First-principles data

According to r2SCAN+rVV10 with HSE06 band edges, a Te interstitial (Te(i)) in HgZn3Te4 (No. 31) (under the most favorable growth conditions for the defect) has a defect formation energy E^f for a mid-gap Fermi level of 2.15 eV.

At the r²SCAN level, the (010) face of Ti3GeC (No. 63) (top layer 2 Ti, then Ti and, on the other side, top layer 2 Ge, then 2 Ti) shows an average surface energy of 2.34 J/m² and a mean tensile surface stress τ (in-plane average) of 1.0 N/m.

At the HSE06 level, N substituting for Se (N(Se)) in ScInSe2 (No. 160) (position 3a, x/a = 0, y/b = 0, z/c = 0.6) shows a (0/1-) charge transition level above the VBM of 0.00 eV and a (0/1-) charge transition level below the CBM of 0.40 eV.

According to r2SCAN+rVV10 with HSE06 band edges, a Sb vacancy (V(Sb)) in Sr3AlSb3 (No. 64) (16g (0.16, 0.21, 0.62), in the defect's most favourable growth limit) (remark: further charges may be stable) has a formation energy (charge +2, Fermi level at VBM) of 1.05 eV and a formation energy (charge +1, Fermi level at VBM) of 1.20 eV.

At the r2SCAN with HSE06 band edges level, N substituting for O (N(O)) in kyawthuite (bismuth antimonate) (at (0.19, 0.46, 0.68), Wyckoff 8f) shows a full width at half maximum of the emission band at room temperature for electron capture at charge 0 of 0.63 eV.

At the r2SCAN+rVV10 level, the (1-10) face of Ag2AsPSe4 (No. 1) (top layer Se, then As, Se and Ag, from the bulk band edges) shows an E_vac − E_CBM of 4.00 eV.

According to r²SCAN, the (110) surface of ZnSe (Fm-3m) (ending in half a plane of ZnSe over ZnSe) has a Δz of surface Zn (positive away from the slab center) of -0.40 Å and a Δz of surface Se (positive away from the slab center) of -0.08 Å.

According to r2SCAN+rVV10 with HSE06 band edges, N substituting for Se (N(Se)) in MgZnSe2 (No. 160) (under growth conditions most conducive to the defect, on the 3a site at (0, 0, 0.62)) (remark: further charges may be stable) has a defect formation energy E^f for a mid-gap Fermi level of 1.44 eV.